Simulation summary

1. InGaZnO4 quenched into the amorphous state at 3 K ps⁻¹, O atom (bonded to 1 In, 1 Ga and 1 Zn at 1.89 to 2.16 Å), no defects, quench #8: LAK on r2SCAN geometries (remark: such values missed their lab check; a learned potential made the glass; the sign means little, as η is near 1) quadrupole coupling C_Q of ¹⁷O -3.78 MHz